tantalum molybdenum selenide (TaMoSe₄) (space group Cm), neutral Mo-site vacancy, 36-atom supercell
functional: r²SCAN
density of states within about 0.4 eV of the Fermi level: 0.389 states/eV per atom

ZrSeTe (space group P3m1), neutral Zr-site vacancy, 27-atom supercell
functional: rev-vdW-DF2
density of states within about 0.4 eV of the Fermi level: 0.380 states/eV per atom

o-RuZrP, As at the P position, 12.5% As doping
functional: GGA-PBE
density of states within about 0.4 eV of the Fermi level: 0.554 states/eV per atom

NbMo2 (space group P-3m1)
functional: r²SCAN
density of states within about 0.4 eV of the Fermi level: 0.537 states/eV per atom

ordered NbSe₁.₅Te₀.₅ (space group P3m1), neutral Te on the Se site (site 2 of 3), biaxially strained by +1% in the (0001) plane, cell of 24 atoms
functional: r2SCAN+rVV10
density of states within about 0.4 eV of the Fermi level: 0.626 states/eV per atom

CoNiSi4 (space group R-3m), Ge substituting for Si (4-fold site), 25% Ge
functional: AM05
density of states within about 0.4 eV of the Fermi level: 0.218 states/eV per atom

ordered W₀.₂₅Mo₀.₇₅C (space group P6₃/mmc)
functional: revTPSS
density of states within about 0.4 eV of the Fermi level: 0.338 states/eV per atom

LuZrPt₂Au₂ intermetallic (space group Cm)
functional: GGA-PBEsol
density of states within about 0.4 eV of the Fermi level: 0.378 states/eV per atom

MoZn₇ intermetallic (space group Fm3̄m)
functional: GGA-PBE
density of states within about 0.4 eV of the Fermi level: 0.274 states/eV per atom

GeBiTe2 (space group R-3m)
functional: GGA-PBEsol
density of states within about 0.4 eV of the Fermi level: 0.503 states/eV per atom

cobalt nickel silicide (CoNi₃Si₈) (space group Pmmm)
functional: DFT-LDA
density of states within about 0.4 eV of the Fermi level: 0.193 states/eV per atom

Mn2Co2N (space group Cmmm), C substituting for N, 1 in 5
functional: DFT-LDA
density of states within about 0.4 eV of the Fermi level: 0.835 states/eV per atom
spin polarisation near the Fermi level: 7.80 %
net spin moment of the cell: 34.16 μB
largest spin moment on one atom: 2.539 μB

Nb₂CN (space group Imm2)
functional: r2SCAN+D3(BJ)-ATM
density of states within about 0.4 eV of the Fermi level: 0.477 states/eV per atom

Ru₃RhCo₂Al₆ intermetallic (space group Cmmm)
functional: vdW-DF2
density of states within about 0.4 eV of the Fermi level: 0.664 states/eV per atom

Li2Si (space group R-3m), neutral Si-on-Li antisite (13-fold site), 24-atom cell
functional: r²SCAN
density of states within about 0.4 eV of the Fermi level: 0.223 states/eV per atom

calcium nitride (Ca₂N) (space group R3̄m), C at the N position, 25% C doping
functional: optB88-vdW
density of states within about 0.4 eV of the Fermi level: 0.420 states/eV per atom

LiAg₂Au intermetallic (space group Fmmm)
functional: GGA-PBE
density of states within about 0.4 eV of the Fermi level: 0.275 states/eV per atom
energy of mixing from LiAg3 and LiAu3 in the I4/mmm structure: -33.35 meV/atom

titanium tin selenide (TiSnSe₄) (space group P2/m), Bi at the Se position (next to 1 Sn and 2 Ti), on 1 of 16 sublattice sites
functional: DFT-LDA
density of states within about 0.4 eV of the Fermi level: 0.295 states/eV per atom

lanthanum iridium silicide (LaIrSi₃) (space group I4mm), neutral Ir-site vacancy, 25-atom supercell
functional: GGA-PBE
density of states within about 0.4 eV of the Fermi level: 0.353 states/eV per atom

WNbSe₃Te (space group P3m1), P at the Se position (site 3 of 3), -1% (0001) epitaxial strain, dopant fraction 1/12
functional: rev-vdW-DF2
remark: doubtful
density of states within about 0.4 eV of the Fermi level: 0.534 states/eV per atom

tungsten molybdenum rhenium selenide (W₂MoReSe₈) (space group Pmm2), P at the Se position (site 1 of 4), on 1 of 16 sublattice sites
functional: r2SCAN+D3(BJ)
remark: doubtful: the cells may differ in a second way, such as a distortion that only some of them made, so their differences needn't come from the stated change
density of states within about 0.4 eV of the Fermi level: 0.254 states/eV per atom

GeSi3C3Sn (space group P3m1), neutral Sn-on-Ge antisite, 32-atom cell
functional: GGA-PBEsol
density of states within about 0.4 eV of the Fermi level: 0.145 states/eV per atom

WSiC₂ (space group P6₃mc), B at the C position (4-fold site), on 1 of 16 sublattice sites
functional: GGA-PBE
density of states within about 0.4 eV of the Fermi level: 0.379 states/eV per atom

InAlGa2 (space group Pmmm)
functional: GGA-PBEsol
density of states within about 0.4 eV of the Fermi level: 0.426 states/eV per atom